First-principles data

Ti2GaC (space group R3m) by r2SCAN -> DOS within ~0.4 eV of EF 0.372 states/eV per atom
In2BrCl (space group Pmmn, orthorhombic), 4/4 SL by HSE06 -> calculated energy band gap 1.6 eV
AgNi (space group Cmmm) by EAM (force field) -> bulk modulus B 114 GPa
Ru6Co4CuNi (space group P3m1), 1 + 1 superlattice by HSE06 -> magnetic moment per atom 0.8 μB/atom